Compound, Symmetry, System, Functional, Result
Zr3RhCo2Ga3, -, "(10-10) film, about 12 Å thick (on the ordered crystal's own axes), with Mn for the outermost Co", DFT-r2SCAN, net spin moment 0.40 μB/atom
orthorhombic WMoIrAg, Pmm2, "(010) surface plane, film 6.7 angstroms in thickness", DFT-HSE06, DOS within ~0.2 eV of EF 0.536 states/eV per atom
tetragonal HfNbAu, P4/nmm, -, DFT-r2SCAN, lattice parameter along the a axis 3.452 Å; lattice parameter c 9.459 Å
trigonal Cs2ThI6, P-3m1, "(10-10) surface plane, film 7.2 angstroms in thickness", SOGGA, electron affinity (EA) 2.33 eV